First-principles data

DFT (r2SCAN) gives an O atom (bonded to 3 Ga; 2.23 Å from the defect) at an O vacancy (charge +2; the missing O was bonded to 3 Ga; nearest metals Ga at 2.2 Å, Ga at 2.5 Å, Ga at 2.5 Å, Ga at 3.0 Å and Ga at 3.6 Å) in Ga₂O₃ in the amorphous state (remark: such values missed their lab check; a learned potential made the glass) a quadrupole coupling C_Q of ¹⁷O of 6.76 MHz and a field-gradient asymmetry η of 0.17.
DFT (r2SCAN) gives an O atom (bonded to 4 In at 2.14 to 2.20 Å) in In₂O₃ in the amorphous state (quenched sample no. 5, free of defects) (remark: such values missed their lab check; a learned potential made the glass) a quadrupole coupling C_Q of ¹⁷O of -1.65 MHz and a field-gradient asymmetry η of 0.24.
DFT (r2SCAN) predicts that an O atom (bonded to 1 Ga and 2 Zn at 1.82 to 1.99 Å) (the higher in coupling of 2 such) in a-InGaZnO (In:Ga:Zn = 1:3:2) (quenched sample no. 6, free of defects) (remark: such values missed their lab check; a learned potential made the glass) has a quadrupole coupling C_Q of ¹⁷O of 4.37 MHz and a field-gradient asymmetry η of 0.81.
LAK on r²SCAN geometries predicts that an O atom (bonded to 2 In and 2 Zn; 3.32 Å from the defect) at interstitial H (charge +1; as a hydroxyl; nearest metals In at 2.5 Å, Zn at 2.5 Å, Zn at 2.5 Å, Ga at 2.8 Å and Zn at 3.1 Å) in InGaZnO₄ in the amorphous state (remark: such values missed their lab check; a learned potential made the glass) has a quadrupole coupling C_Q of ¹⁷O of 0.82 MHz.
DFT (r2SCAN) predicts that an O atom (bonded to 2 Ga and 1 Zn; 2.48 Å from the defect) at interstitial H (charge -1; as a hydroxyl; nearest metals Ga at 2.5 Å, Zn at 2.6 Å, Ga at 2.7 Å, Zn at 2.7 Å and Zn at 2.9 Å) in amorphous Ga-Zn oxide (Ga:Zn = 2:1) (remark: such values missed their lab check; a learned potential made the glass; metals trap two of the electrons; includes a lasting rearrangement of the glass) has a quadrupole coupling C_Q of ¹⁷O of 4.01 MHz and a field-gradient asymmetry η of 0.52.
HSE06 on r²SCAN geometries predicts that an O atom (bonded to 1 In and 3 Zn; 3.53 Å from the defect) at an O vacancy holding one H (charge -1; as H on metal; the missing O was bonded to 1 In and 2 Zn; nearest metals Zn at 1.6 Å, Zn at 1.8 Å, In at 1.8 Å, In at 2.8 Å and Zn at 2.8 Å) in a-InGaZnO (In:Ga:Zn = 1:1:4) (remark: such values missed their lab check; a learned potential made the glass; metals trap two of the electrons, and in HSE06 such forms are almost never as stable as charge +1; the sign means little, as η is near 1) has a quadrupole coupling C_Q of ¹⁷O of -2.38 MHz.
LAK on r²SCAN geometries predicts that an O atom (bonded to 3 Ga; 3.42 Å from the defect) at an O vacancy holding one H (charge -1; as H on metal; the missing O was bonded to 3 Ga; nearest metals Ga at 1.7 Å, Ga at 1.8 Å, Ga at 2.2 Å, In at 3.2 Å and Ga at 3.4 Å) in amorphous In-Ga oxide (In:Ga = 1:5) (remark: such values missed their lab check; a learned potential made the glass; metals trap two of the electrons, and in HSE06 such forms are almost never as stable as charge +1) has a quadrupole coupling C_Q of ¹⁷O of 4.78 MHz.
HSE06 on r²SCAN geometries gives an O atom (bonded to 1 Ga and 3 Zn; 3.61 Å from the defect) at an O vacancy holding one H (charge +1; as H on metal; the missing O was bonded to 1 Ga and 3 Zn; nearest metals Zn at 2.0 Å, Zn at 2.0 Å, Ga at 2.1 Å, Zn at 2.1 Å and Ga at 3.2 Å) in a-Ga-Zn-O (cation ratio Ga:Zn = 1:1) (remark: such values missed their lab check; a learned potential made the glass; the sign means little, as η is near 1) a quadrupole coupling C_Q of ¹⁷O of -2.94 MHz.
DFT (r2SCAN) predicts that an O atom (bonded to 1 In, 1 Ga and 1 Zn; 3.82 Å from the defect) at an O vacancy (charge 0; the missing O was bonded to 1 In and 2 Ga; nearest metals In at 1.6 Å, Ga at 1.8 Å, Ga at 2.1 Å, In at 2.9 Å and In at 3.6 Å) in a-InGaZnO (In:Ga:Zn = 2:3:1) (remark: such values missed their lab check; a learned potential made the glass) has a quadrupole coupling C_Q of ¹⁷O of 4.72 MHz and a field-gradient asymmetry η of 0.54.
LAK on r²SCAN geometries gives an O atom (neighbours Ga at 1.93 Å (which has 5 O), In at 2.08 Å (5 O), Ga at 2.21 Å (4 O), In at 2.40 Å (6 O); 3.01 Å from the defect) at interstitial H (charge -1; as H on metal; nearest metals Ga at 1.6 Å, In at 2.1 Å, Ga at 3.0 Å, Ga at 3.1 Å and Ga at 3.4 Å) in a-In-Ga-O (cation ratio In:Ga = 2:1) (remark: such values missed their lab check; a learned potential made the glass; usually not the lowest form at this charge; the sign means little, as η is near 1) a quadrupole coupling C_Q of ¹⁷O of -2.40 MHz and a field-gradient asymmetry η of 0.92.
DFT (r2SCAN) predicts that an O atom (bonded to 4 Zn; 2.76 Å from the defect) at an O vacancy holding one H (charge -1; as H on metal; the missing O was bonded to 2 In and 2 Zn; nearest metals Zn at 1.8 Å, Zn at 2.0 Å, In at 2.3 Å, In at 2.7 Å and Zn at 3.4 Å) in a-In-Zn-O (cation ratio In:Zn = 1:5) (remark: such values missed their lab check; a learned potential made the glass; it may ionize in a larger cell; metals trap two of the electrons, and in HSE06 such forms are almost never as stable as charge +1) has a quadrupole coupling C_Q of ¹⁷O of 2.96 MHz and a field-gradient asymmetry η of 0.24.
HSE06 on r²SCAN geometries predicts that an O atom (bonded to 2 In and 2 Ga at 1.94 to 2.36 Å) in a-In-Ga-O (cation ratio In:Ga = 3:1) (quenched sample no. 8, free of defects) (remark: such values missed their lab check; a learned potential made the glass) has a quadrupole coupling C_Q of ¹⁷O of -4.23 MHz.
HSE06 on r²SCAN geometries predicts that an O atom (bonded to 1 In and 2 Ga at 1.84 to 2.12 Å) in a-InGaZnO (In:Ga:Zn = 1:4:1) (quenched sample no. 6, free of defects) (remark: such values missed their lab check; a learned potential made the glass; the sign means little, as η is near 1) has a quadrupole coupling C_Q of ¹⁷O of 4.81 MHz.
HSE06 on r²SCAN geometries gives an O atom (bonded to 1 Ga and 2 Zn; 3.32 Å from the defect) at an O vacancy (charge 0; the missing O was bonded to 2 In, 1 Ga and 1 Zn; nearest metals Ga at 1.5 Å, In at 2.1 Å, In at 2.6 Å, Zn at 2.9 Å and Zn at 3.0 Å) in amorphous In-Ga-Zn oxide (In:Ga:Zn = 3:2:1) (remark: such values missed their lab check; a learned potential made the glass) a quadrupole coupling C_Q of ¹⁷O of 5.21 MHz.
LAK on r²SCAN geometries predicts that an O atom (neighbours Zn at 2.05 Å (which has 5 O), In at 2.07 Å (5 O), In at 2.20 Å (5 O), In at 2.38 Å (6 O); 3.78 Å from the defect) at an O vacancy (charge 0; the missing O was bonded to 3 In and 1 Zn; nearest metals Zn at 1.8 Å, In at 1.8 Å, In at 2.5 Å, In at 2.7 Å and Zn at 3.8 Å) in a-In-Zn-O (cation ratio In:Zn = 2:1) (remark: such values missed their lab check; a learned potential made the glass) has a quadrupole coupling C_Q of ¹⁷O of 4.08 MHz and a field-gradient asymmetry η of 0.51.
DFT (r2SCAN) predicts that an O atom (bonded to 2 Ga and 1 Zn; 3.01 Å from the defect) at an O vacancy holding two H (charge +2; as one H on metal and a hydroxyl; the missing O was bonded to 1 In, 1 Ga and 1 Zn; nearest metals Zn at 1.9 Å, Ga at 2.1 Å, In at 2.9 Å, Ga at 3.3 Å and Ga at 3.3 Å) in a-InGaZnO (In:Ga:Zn = 1:2:1) (remark: such values missed their lab check; a learned potential made the glass) has a quadrupole coupling C_Q of ¹⁷O of 5.09 MHz and a field-gradient asymmetry η of 0.38.
DFT (r2SCAN) gives an O atom (bonded to 2 Ga and 1 Zn; 3.43 Å from the defect) at interstitial H (charge -1; as a hydroxyl; nearest metals Ga at 2.2 Å, Zn at 2.5 Å, Ga at 2.5 Å, Ga at 2.7 Å and Ga at 3.1 Å) in a-Ga-Zn-O (cation ratio Ga:Zn = 5:1) (remark: such values missed their lab check; a learned potential made the glass; metals trap two of the electrons; includes a lasting rearrangement of the glass) a quadrupole coupling C_Q of ¹⁷O of 5.38 MHz and a field-gradient asymmetry η of 0.35.
HSE06 on r²SCAN geometries predicts that an O atom (neighbours Zn at 1.91 Å (which has 4 O), Zn at 1.93 Å (4 O), In at 2.15 Å (5 O); 3.14 Å from the defect) at an O vacancy (charge +2; the missing O was bonded to 1 In and 3 Zn; nearest metals Zn at 2.5 Å, In at 2.8 Å, Zn at 2.9 Å, Zn at 3.0 Å and Zn at 3.1 Å) in a-In-Zn-O (cation ratio In:Zn = 1:2) (remark: such values missed their lab check; a learned potential made the glass) has a quadrupole coupling C_Q of ¹⁷O of 5.50 MHz and a field-gradient asymmetry η of 0.51.
DFT (r2SCAN) gives an O atom (bonded to 3 In; to 3 In and 1 Ga without the defect; 2.32 Å from the defect) at an O vacancy with one H 3.0 Å away (charge +1; as H on metal; the missing O was bonded to 2 In and 2 Ga; the metals nearest to the vacant site are In at 2.2 Å, Ga at 2.4 Å, Ga at 2.4 Å, In at 2.8 Å and Ga at 3.4 Å) in a-In-Ga-O (cation ratio In:Ga = 1:1) (remark: such values missed their lab check; a learned potential made the glass; the sign means little, as η is near 1) a quadrupole coupling C_Q of ¹⁷O of -4.70 MHz and a field-gradient asymmetry η of 0.98.
HSE06 on r²SCAN geometries predicts that an O atom (bonded to 4 Zn at 1.89 to 2.18 Å) in a-Ga-Zn-O (cation ratio Ga:Zn = 1:5) (quenched sample no. 4, free of defects) (remark: such values missed their lab check; a learned potential made the glass) has a quadrupole coupling C_Q of ¹⁷O of 2.51 MHz.
HSE06 on r²SCAN geometries gives an O atom (bonded to 1 Ga and 3 Zn; 1.85 Å from the defect) at interstitial H (charge +1; as a hydroxyl; nearest metals Ga at 2.4 Å, Zn at 2.5 Å, Zn at 2.5 Å, Zn at 2.7 Å and Zn at 2.7 Å) in a-Ga-Zn-O (cation ratio Ga:Zn = 1:2) (remark: such values missed their lab check; a learned potential made the glass; includes a lasting rearrangement of the glass; the sign means little, as η is near 1) a quadrupole coupling C_Q of ¹⁷O of 3.11 MHz.
HSE06 on r²SCAN geometries gives an O atom (bonded to 3 Ga at 1.86 to 1.92 Å) in a-In-Ga-O (cation ratio In:Ga = 1:2) (quenched sample no. 6, free of defects) (remark: such values missed their lab check; a learned potential made the glass) a quadrupole coupling C_Q of ¹⁷O of 6.48 MHz.
HSE06 on r²SCAN geometries predicts that an O atom (bonded to 1 In and 2 Zn; 3.57 Å from the defect) at an O vacancy with one H 2.8 Å away (charge -1; as H on metal; the missing O was bonded to 1 In, 1 Ga and 2 Zn; the metals nearest to the vacant site are Ga at 1.5 Å, In at 1.8 Å, Zn at 2.7 Å, Zn at 2.9 Å and Zn at 3.0 Å) in a-InGaZnO (In:Ga:Zn = 3:1:2) (remark: such values missed their lab check; a learned potential made the glass; it may ionize in a larger cell; metals trap two of the electrons, and in HSE06 such forms are almost never as stable as charge +1) has a quadrupole coupling C_Q of ¹⁷O of 4.26 MHz.
LAK on r²SCAN geometries predicts that an O atom (bonded to 3 In; 3.66 Å from the defect) at an O vacancy holding two H (charge +2; as one H on metal and a hydroxyl; the missing O was bonded to 3 In; nearest metals In at 2.0 Å, In at 2.1 Å, In at 2.3 Å, Zn at 3.4 Å and In at 3.6 Å) in a-In-Zn-O (cation ratio In:Zn = 5:1) (remark: such values missed their lab check; a learned potential made the glass) has a quadrupole coupling C_Q of ¹⁷O of 4.42 MHz.